We ran r²SCAN on beta-LiAl (space group Fd-3m) and found that its average interband ε2 from 800 to 2500 nm is 9.2, its mean absorption cross section per unit volume of a small sphere in water at wavelengths from 700 to 1350 nm is 1.1 μm² per μm³ and its mean absorption cross section per unit volume of a small sphere in water at wavelengths from 400 to 700 nm is 6.2 μm² per μm³.
When Na7Pd3As2 (space group P-3m1) is calculated with r²SCAN, the average interband ε2 from 800 to 2500 nm is 13.3, the mean absorption cross section per unit volume of a small sphere in water at wavelengths from 700 to 1350 nm is 13.4 μm² per μm³ and the mean absorption cross section per unit volume of a small sphere in water at wavelengths from 400 to 700 nm is 39.2 μm² per μm³.
We ran r²SCAN on KSr2Rh (space group P-3m1) and found that its average interband ε2 from 800 to 2500 nm is 15.0, its mean absorption cross section per unit volume of a small sphere in water at wavelengths from 700 to 1350 nm is 13.1 μm² per μm³ and its mean absorption cross section per unit volume of a small sphere in water at wavelengths from 400 to 700 nm is 48.2 μm² per μm³.
When LuNiGa2 (space group Cmcm) is calculated with r²SCAN, the average interband ε2 from 800 to 2500 nm is 25.8, the mean absorption cross section per unit volume of a small sphere in water at wavelengths from 700 to 1350 nm is 5.2 μm² per μm³ and the mean absorption cross section per unit volume of a small sphere in water at wavelengths from 400 to 700 nm is 15.7 μm² per μm³.
When KNi2Te2 (space group I4/mmm) is calculated with r²SCAN, the average interband ε2 from 800 to 2500 nm is 9.2, the mean absorption cross section per unit volume of a small sphere in water at wavelengths from 700 to 1350 nm is 8.7 μm² per μm³ and the mean absorption cross section per unit volume of a small sphere in water at wavelengths from 400 to 700 nm is 16.9 μm² per μm³.
When MgAg5Zn4 (space group P21) is calculated with r²SCAN, the average interband ε2 from 800 to 2500 nm is 66.2, the mean absorption cross section per unit volume of a small sphere in water at wavelengths from 700 to 1350 nm is 2.8 μm² per μm³ and the mean absorption cross section per unit volume of a small sphere in water at wavelengths from 400 to 700 nm is 10.1 μm² per μm³.
When hexagonal Pd2Ge (space group P-62m) is calculated with r²SCAN, the average interband ε2 from 800 to 2500 nm is 20.3, the mean absorption cross section per unit volume of a small sphere in water at wavelengths from 700 to 1350 nm is 5.9 μm² per μm³ and the mean absorption cross section per unit volume of a small sphere in water at wavelengths from 400 to 700 nm is 15.0 μm² per μm³.
When TaMo4 (space group I4/mmm) is calculated with r²SCAN, the average interband ε2 from 800 to 2500 nm is 48.1, the mean absorption cross section per unit volume of a small sphere in water at wavelengths from 700 to 1350 nm is 3.7 μm² per μm³ and the mean absorption cross section per unit volume of a small sphere in water at wavelengths from 400 to 700 nm is 9.7 μm² per μm³.
When BiTiS2 (space group R-3m) is calculated with r²SCAN, the average interband ε2 from 800 to 2500 nm is 20.3, the mean absorption cross section per unit volume of a small sphere in water at wavelengths from 700 to 1350 nm is 9.0 μm² per μm³ and the mean absorption cross section per unit volume of a small sphere in water at wavelengths from 400 to 700 nm is 23.6 μm² per μm³.
When CaNiZn2 (space group Cmcm) is calculated with r²SCAN, the average interband ε2 from 800 to 2500 nm is 35.0, the mean absorption cross section per unit volume of a small sphere in water at wavelengths from 700 to 1350 nm is 5.1 μm² per μm³ and the mean absorption cross section per unit volume of a small sphere in water at wavelengths from 400 to 700 nm is 22.5 μm² per μm³.
When Ta3CAs (space group Cmcm) is calculated with r²SCAN, the average interband ε2 from 800 to 2500 nm is 41.6, the mean absorption cross section per unit volume of a small sphere in water at wavelengths from 700 to 1350 nm is 4.7 μm² per μm³ and the mean absorption cross section per unit volume of a small sphere in water at wavelengths from 400 to 700 nm is 14.0 μm² per μm³.
When Pd15P2 (space group R-3) is calculated with r²SCAN, the average interband ε2 from 800 to 2500 nm is 47.0, the mean absorption cross section per unit volume of a small sphere in water at wavelengths from 700 to 1350 nm is 4.1 μm² per μm³ and the mean absorption cross section per unit volume of a small sphere in water at wavelengths from 400 to 700 nm is 17.2 μm² per μm³.